DFT results

Q: What does r2SCAN+rVV10 give for the clean NiAl(110) surface after uptake of 8.7 O atoms/nm² (0.92 nm² slab cell) (remark: a rebuilt layer, which a real surface needn't reach; r2SCAN+rVV10's magnetism here may be an artefact; this method missed its lab check on level shifts)?
A: The work function Φ is 5.23 eV and the shift in work function (ΔΦ) caused by the surface modification is 0.35 eV.

Q: What does r2SCAN+rVV10 give for a full inhibitor layer of chlorotrimethylsilane (bound by SiMe3Cl → SiC3H9* + Cl*) on clean Cu(111) (1.48 nm² periodic slab, molecular surface concentration 2.0 nm⁻²) (remark: this layer may not form)?
A: The work function Φ is 4.25 eV.

Task: estimate the rev-vdW-DF2 result for CH3 adlayer on the Mo(110) surface (slab cell with a surface area of 1.12 nm²) (remark: a forced packing, past saturation).
Answer: Φ(θ = 11.6 nm⁻²) 3.89 eV and layer-averaged Bader charge of the adsorbates at a surface density of 11.6 nm⁻² -0.45 e

Task: estimate the RPBE on rescaled r2SCAN geometries result for a suspended (10-10)-oriented film, 1.17 nm in thickness, of Ru (P6_3/mmc) (10 atomic planes, Ru termination top and bottom with bulk-truncated d12 = 0.78 Å, ordered N adsorption on the top side, coverage 8.7 atoms/nm²) (remark: this method missed its lab check on elements' work functions).
Answer: mean work function φ (upper and lower surfaces) 5.09 eV